First-principles data

Crystal & Case & Theory & Summed IAO partial charge of the outer waters [e] \\
\hline
[MoCl(OH)$_{2}$(H$_{2}$O)$_{3}$] in water & octahedral, quartet & ωB97M-V/SMD//B3LYP-D4 with 12 explicit outer waters & -0.02 \\
aqueous [InF3(OH)(H2O)2]⁻ & octahedral, singlet & ωB97M-V/SMD//B3LYP-D4 with 12 explicit outer waters & -0.11 \\